At the r2SCAN+rVV10 level, AlMe3 adsorbed on amorphous Si3N4 with 4.3 NH2 and 4.3 NH per nm² (molecular adsorption, coverage 0.86 nm⁻²) (remark: not checked against measurements; one small patch, and a learned potential made the glass; counts from the monomer, though the vapour can be largely dimers; the surface is metastable, as it has a lower form) shows an adsorption energy (negative if bound) of -1.65 eV.

According to r2SCAN+rVV10, P42/nmc-phase HfO<sub>2</sub> with 12.5% Ta cation substitution compensated by vacancies on 3.12% of the cation sites (fully relaxed, single Hf<sub>27</sub>Ta<sub>4</sub>O<sub>64</sub> SQS) (remark: the tetragonal cell is distorted, and is tetragonal only on average) has a mean Bader charge of Ta of 3.04 e, a mean Bader charge of Hf of 2.74 e and a mean Bader charge of O of -1.34 e.